Computed values

Compound	Symmetry	Case	Functional	Maximum first-shell Ta–neighbour separation r_max [Å]	Average lateral strain [%]
TaNbN2	Pmma	+1% uniaxial strain along [010]	r2SCAN meta-GGA	2.220	-0.251